First-principles data

1. O vacancy plus added NH near the interface between amorphous Al$_{2}$O$_{3}$ and the amorphous InGaZnO$_{4}$ beneath it, z = 2.4 Å into amorphous InGaZnO$_{4}$, with z = 0 at interface 1: r²SCAN (remark: one site in one model; not checked against measurements) NH-radical binding energy (bound if >0), q = +1 before and after binding 3.79 eV, NH-radical binding energy (bound if >0), q = 0 before and after binding 5.12 eV
2. freestanding Hf$_{0.5}$Zr$_{0.5}$O$_{2}$ membrane with ($\bar{1}$11) faces and 2 cation layers, derived from the monoclinic P21/c polymorph, alternating Hf and Zr planes, 4 H$_{2}$O adsorbed per 44 Å² cell on each surface: r2SCAN+rVV10 (remark: the same calculation in HSE06 missed its lab check; some molecules are loosely bound and turn easily; sensitive to the arrangement of H; the k-mesh can miss a band edge) ionisation energy from the bulk band edge (mean of both faces) 5.45 eV